Computed values

compound; symmetry; system; theory; remark; result
YHfCoAs2; P63mc; (11-20) surface, 8.0 Å film; DFT (PBEsol); doubtful; work function 3.85 eV
cubic Y6Al2O; Fm-3m, #225; -; HSE06 hybrid DFT; -; "average DOS within approximately ±0.4 eV of the Fermi level 0.745 states/eV per atom; polycrystalline shear modulus in the Voigt-Reuss-Hill approximation 40.74 GPa; E_Hill 101.0 GPa; elastic tensor component C11 109.1 GPa; elastic tensor component C12 42.66 GPa; elastic tensor component C44 46.71 GPa"
tetragonal WPtCu; P4/nmm, #129; -; PET-OMat-S (machine-learned potential); -; volume per atom 14.5 Å³ per atom
tetragonal WVO4; P-421m, #113; (001) surface plane, film 11.1 angstroms in thickness; r2SCAN meta-GGA; -; work function 5.05 eV
rhombohedral Zr2GaC; R3m, #160; (11-20) surface plane, film 9.9 angstroms in thickness; r2SCAN+SOC; -; work function 2.74 eV
tetragonal UCu2Ge2; I4/mmm, #139; Hf replacing U, substituted fraction x = 1/5; DFT (PBEsol); -; "unit cell dimension a 3.931 Å; cell parameter along the c axis 10.35 Å; average distance from the impurity site to the 16 nearest atoms 3.126 Å; per-atom volume change ΔV/V0 -1.436 %"
trigonal In5GaN5Sb; P3m1, #156; -; DFT (PBEsol); -; average DOS within approximately ±0.4 eV of the Fermi level 0.126 states/eV per atom
trigonal Al5BN3As3; P3m1, #156; P replacing N (site 1 of 3), substituted fraction x = 1/12; r2SCAN meta-GGA; -; average DOS within approximately ±0.4 eV of the Fermi level 0.073 states/eV per atom
In2AlP2Sb; Cm; Sn substituting for Sb, 1 in 5; DFT (PBEsol); doubtful; theoretical width of the largest electronic gap close to EF 0.393 eV
cubic Ag3AuSn4Sb4; P-43m, #215; -; MACE-MPA-0 (machine-learned potential); -; "polycrystalline shear modulus in the Voigt-Reuss-Hill approximation 3.29 GPa; E_Hill 9.68 GPa; maximum zone-centre vibrational frequency of the computational cell 115.2 cm-1; formation energy referenced to the F-43m phases of AgSnSb and AuSnSb 1.521 meV per atom; νH 0.470; polycrystalline longitudinal sound velocity 2.792 km/s"
orthorhombic Ti3Ir2NiIn2Al; Amm2, #38; -; r2SCAN+rVV10; -; formation energy per atom -0.67 eV/atom
triclinic Te2As2S; P-1, #2; 2D sheet, 1 layer thick; rVV10; -; ionization potential 5.41 eV